First-principles data

1. V2SiO4 (No. 227): DFT (r2SCAN) calculated electronic band gap 1.5 eV
2. K2NiF4-type La2NiO4: DFT (r2SCAN) calculated electronic band gap 1.1 eV; vs experimental value: band gap 4.0 eV (K2NiF4 type)
3. SrSiO3 (No. 82): DFT (r2SCAN) magnetic moment 0.0 μB per atom
4. LiF (No. 194): hybrid DFT (HSE06) calculated smallest direct band-gap energy Eg,dir 11.53 eV; vs experimental value: LiF (NaCl structure, Fm-3m): band gap 13.6 eV
5. CmNiSnH2 (No. 194): the free ion's multiplets effective paramagnetic moment μ_eff of the isolated f-electron ion at 300 K 7.7 μB
6. SrZn(CO3)2 (P-421m): DFT (r2SCAN) volume per atom 13 Å^3/atom
7. MnCo3Si2 (No. 164): DFT (r2SCAN) ΔEf -0.5 eV atom⁻¹
8. MnMo2Cl6 (P42/mmc): r2SCAN+U calculated density 3.38 g/cc, energy relative to the most stable decomposition products 253 meV per atom
9. LiCa4SbAs2O (No. 140): r2SCAN+rVV10 calculated density 3.67 g/cc, cohesive energy Ec 4.11 eV atom⁻¹
10. SrFe2As2 (I4/mmm): DFT (r2SCAN) ΔEf -0.6 eV atom⁻¹
11. Mg2NiCo2Se5 (No. 115), transition: Néel: r2SCAN disordered spins, mean field T_N^MFA (disordered-spin method) 37 K
12. Heusler Co2MnSi (No. 225): DFT (r2SCAN) lattice mismatch strain on Si(001) (best symmetry-preserving match) 2.5 %, epitaxial strain on Si(001) (best simple symmetry-preserving lattice match) 2.5 %, epitaxial strain on Si(001) (best simple match) 2.5 %